LiPtAgGa (F-43m, no. 216); TPSS; computed energy gap 0.0 eV